DFT results

PBEsol predicts that neutral H at an interstitial site (Hᵢ) in alpha-cristobalite O₂Si (24-atom cell) has a net magnetic moment of the simulation cell (spin only) of 1 μB and a maximum local spin moment of 0.252 μB.
MS2 predicts that a neutral vacant Ga site (VGa) (site 1 of 3) in Ga₃In₅S₃Se₅ (P1) (32-atom cell) (remark: doubtful: the moment doesn't fit the electron count, so bands are partly filled on this k-mesh) has a net magnetic moment of the simulation cell (spin only) of 0.556 μB and a maximum local spin moment of 0.041 μB.
RPBE predicts that Sb on the Te site (SbTe) (site 1 of 2) in Cd₅SSe₂Te₂ (R3m) (25% Sb) (remark: doubtful) has a net magnetic moment of the simulation cell (spin only) of 0.149 μB and a maximum local spin moment of 0.114 μB.
vdW-DF-C09 gives Hg on the Al site (HgAl) in AlGaIn₂O₆ (R3) (1 in 4) a net magnetic moment of the simulation cell (spin only) of 1 μB and a maximum local spin moment of 0.137 μB.